Computed values

With r2SCAN meta-GGA, we obtain for a (0001)-oriented Ni3S2 surface [#155] (d_slab = 4.8 Å) a surface formation energy of 1.44 J/m².